[RPBE//r²SCAN+rVV10] TiN(111), with a full layer of O in the places of the next N, after adsorbing 3.2 F per nm², removal of one surface atom as TiF(g), 0.93 nm² supercell (remark: not checked against measurements; a rebuilt layer, which a real surface needn't reach; an upper bound): lowest removal energy found among the sites, with any ligands supplied by the surface = 7.20 eV
[HSE06] ZrPtGa (space group P-62c), r2SCAN structure: ρ₀λ product along a (constant mean free path approximation) = 84.4 ×10⁻¹⁶ Ω m², product of bulk resistivity and electron mean free path for current along c, with constant mean free path = 22.9 ×10⁻¹⁶ Ω m², resistivity × mean free path (constant MFP, based on direction-averaged conductivity) = 44.6 ×10⁻¹⁶ Ω m²
[r²SCAN+rVV10] hydrogen-terminated silicon (111) with one Si-H bond per top-layer atom, etch step (*Si)3Si• + NF3(g) → (*Si)3SiF + NF2(g) (the dangling bond taking F from NF3), cell area 1.15 nm²: interatomic distance between the newly bonded Si and F atoms in the product = 1.62 Å
[PBEsol + Boltzmann transport with a constant mean free path] Th3P4-type La₃Te₄, DFT-r2SCAN optimised crystal structure (remark: the same calculation in r2SCAN missed its lab check; without dispersion, so weakly bound layers or chains may lie too far apart): apparent carrier density 1/(e·abs(⟨RH⟩)) at 295 K = 0.469 ×10²² cm⁻³, Hall mobility μH at 295 K per nanometer of mean free path = 4.50 cm²/Vs